As substituting for P in Nb2CP (space group P63/mmc) (25% As) was studied in LAK, where its density of states within about 0.4 eV of the Fermi energy equals 0.330 states/eV per atom. Neutral O in an interstitial position in Ta4Al2CN (space group #164) (supercell of 32 atoms) was studied in DFT (PBEsol), where its density of states within about 0.4 eV of the Fermi energy equals 0.319 states/eV per atom. CaLaPt4Sn2 (space group #187) was studied in r2SCAN meta-GGA, where its density of states within about 0.4 eV of the Fermi energy equals 0.473 states/eV per atom. Within MS-PBEl, Sc3AsTe3 (space group P21/m) is found to have a density of states within about 0.4 eV of the Fermi energy of 0.171 states/eV per atom. Within DFT (PBEsol), Ca substituting for Hf (13-fold site) in Hf5Te4 (space group I4/m) (1 in 15) is found to have a density of states within about 0.4 eV of the Fermi energy of 0.601 states/eV per atom. An Au-for-Ir substitution (next to 3 In and 6 Y) in Y3Ir2In4 (space group #174) (dopant: Au, 8.33%) was studied in MS-B86bl, where its density of states within about 0.4 eV of the Fermi energy equals 0.551 states/eV per atom. Within HISS, a neutral native Ba interstitial in Ba4Pd3 (space group #220) (supercell of 28 atoms) is found to have a density of states within about 0.4 eV of the Fermi energy of 0.506 states/eV per atom. A neutral Nb monovacancy in Nb2Co3Cu (space group #166) (supercell of 24 atoms) was studied in HSE06 hybrid DFT, where its density of states within about 0.4 eV of the Fermi energy equals 0.474 states/eV per atom, its spin polarisation near the Fermi level equals 5.55 %, its total spin magnetic moment of the cell equals 24.55 Bohr magnetons and its maximum local spin moment equals 2.086 Bohr magnetons. Zr5N2 (space group #2) was studied in DFT (PBEsol), where its density of states within about 0.4 eV of the Fermi energy equals 0.711 states/eV per atom. MgCu9In2 (space group #12) was studied in r²SCAN-L, where its density of states within about 0.4 eV of the Fermi energy equals 0.374 states/eV per atom. LiLaPd (space group #189) was studied in OFR2, where its density of states within about 0.4 eV of the Fermi energy equals 0.603 states/eV per atom. Within BLYP, Mg15Mn (space group #187) is found to have a density of states within about 0.4 eV of the Fermi energy of 0.462 states/eV per atom, a spin polarisation near the Fermi level of -22.93 % and a maximum local spin moment of 3.552 Bohr magnetons. An As-for-Ge substitution in Ti4AlGeC2 (space group #187) (1 of 4 replaced) was studied in DFT (PBEsol), where its density of states within about 0.4 eV of the Fermi energy equals 0.404 states/eV per atom. Within SCAN, a Pb-for-Ge substitution in scandium monogermanide (space group #62) (dopant: Pb, 25%) is found to have a density of states within about 0.4 eV of the Fermi energy of 0.505 states/eV per atom. Rh4ScSn7 (space group Immm) (close pair) was studied in r2SCAN meta-GGA, where its density of states within about 0.4 eV of the Fermi energy equals 0.390 states/eV per atom and its pair binding energy (negative = bound) equals 0.084 eV. Within HSE06 hybrid DFT, Zr5TiC6 (space group #12) is found to have a density of states within about 0.4 eV of the Fermi energy of 0.107 states/eV per atom. Within vdW-DF-cx, an Au-for-Pt substitution (site 2 of 5) in V3FePt12 (space group #123) (dopant: Au, 8.33%) is found to have a density of states within about 0.4 eV of the Fermi energy of 1.117 states/eV per atom, a spin polarisation near the Fermi level of 22.03 %, a total spin magnetic moment of the cell of 7.678 Bohr magnetons and a maximum local spin moment of 3.187 Bohr magnetons. Within DFT (PBEsol), a neutral N monovacancy (next to 3 Ta and 3 W) in Ta2WCN2 (space group #156) (supercell of 24 atoms) is found to have a density of states within about 0.4 eV of the Fermi energy of 0.330 states/eV per atom. Within DFT-LDA, In5N2PAs2 (space group Cm) is found to have a density of states within about 0.4 eV of the Fermi energy of 0.111 states/eV per atom. LaPd6Si4 (space group #187) was studied in HSE06 hybrid DFT, where its density of states within about 0.4 eV of the Fermi energy equals 0.359 states/eV per atom. Within r2SCAN meta-GGA, In4SSeTe4 (space group #8) is found to have a density of states within about 0.4 eV of the Fermi energy of 0.198 states/eV per atom. Within DFT (PBEsol), SrPtAl6 (space group P4/mmm) is found to have a density of states within about 0.4 eV of the Fermi energy of 0.297 states/eV per atom. A Pb-for-Ga substitution in Cr6GaGe (space group #200) (1 of 4 replaced) was studied in r²SCAN-L, where its density of states within about 0.4 eV of the Fermi energy equals 0.783 states/eV per atom. Within r²SCAN+SOC, a Pd-for-Rh substitution (site 1 of 2) in RhAl2 (space group #189) (dopant: Pd, 11.1%) is found to have a density of states within about 0.4 eV of the Fermi energy of 0.268 states/eV per atom. Within AM05, Sc5CO5 (space group #12) is found to have a density of states within about 0.4 eV of the Fermi energy of 0.182 states/eV per atom. Within HSE06 hybrid DFT, Zn2Ga2Al3 (space group P-1) is found to have a density of states within about 0.4 eV of the Fermi energy of 0.321 states/eV per atom. Within HISS, a neutral Mo monovacancy (next to 6 Mo and 2 Ti) in TiMo3 (space group #65) (supercell of 36 atoms) is found to have a density of states within about 0.4 eV of the Fermi energy of 0.651 states/eV per atom. Within r²SCAN+SOC, Sr2Ag3Zn (space group #69) is found to have a density of states within about 0.4 eV of the Fermi energy of 0.495 states/eV per atom. A neutral Y vacancy in Y3GaN (space group Pm-3m) (40-atom cell) was studied in DFT-LDA, where its density of states within about 0.4 eV of the Fermi energy equals 0.390 states/eV per atom. HfTa2N (space group #129) was studied in r²SCAN+SOC, where its density of states within about 0.4 eV of the Fermi energy equals 0.631 states/eV per atom. Within HSE06 hybrid DFT, neutral O in an interstitial position in InAl5N5P (space group #156) (supercell of 48 atoms) is found to have a density of states within about 0.4 eV of the Fermi energy of 0.027 states/eV per atom. TaNb2O6 (space group #136) was studied in TASK, where its density of states within about 0.4 eV of the Fermi energy equals 0.262 states/eV per atom.